Formula & Case & Theory & Remark & Result \\
\hline
β-Si₃N₄ (0001) with surface densities of 6.0 nm⁻² for NH₂ and 6.0 nm⁻² for NH & C atom (in C4H12NSi; bonded to 3 H and N; one of 2 alike) of the adsorbed product of the step N-H* + SiMe2(NMe2)2 → N-SiMe2(NMe2)* + HNMe2, adsorbate coverage of 0.67 per nm² & r2SCAN ΔSCF on r2SCAN+rVV10 geometries & not checked against measurements; the product may have lower forms & initial-state contribution to the C 1s core-level shift relative to C bonded to 3 H and N in gas-phase SiMe2(NMe2)2 -0.14 eV \\
am-SiO₂ with a surface OH concentration of 4.1 per nm² & C atom (in C2H5OSb; bonded to 2 H, O and C) of the adsorbed product of the step O-H* + O-Sb(OEt)2* → (O)2Sb(OEt)* + EtOH (earlier: Sb(OEt)3 binds at O-H and loses OEt as EtOH), adsorbate coverage of 0.69 per nm² & r2SCAN ΔSCF on r2SCAN+rVV10 geometries & not checked against measurements; one small patch, and a learned potential made the glass; the surface is metastable, as it has a lower form; the product may have lower forms & initial-state part of the C 1s shift (relative to C bonded to 2 H, O and C in gaseous Sb(OEt)3) 0.40 eV \\